Simulation summary

formula	symmetry	system	functional	remark	E_ads per Cl atom (vs. ½ Cl₂, negative = exothermic, ZPE excluded) [eV]
niobium arsenide NbAs	I4₁md	unsupported (112) film with a thickness of 0.68 nm, made, 6 atomic layers, unlike faces with the top one Nb-terminated, with 3.2 Cl atoms/nm² adsorbed in an ordered layer on the top face	RPBE on rescaled r2SCAN geometries	not checked against measurements	-2.83
Pt	Fm3̄m	unsupported (111) film with a thickness of 0.68 nm, made, 3 atomic layers, with 7.5 Cl atoms/nm² adsorbed in an ordered layer on the top face	r2SCAN on rescaled PBEsol geometries	not checked against measurements; the adsorbed atoms are so close that they probably repel and overlap	-1.04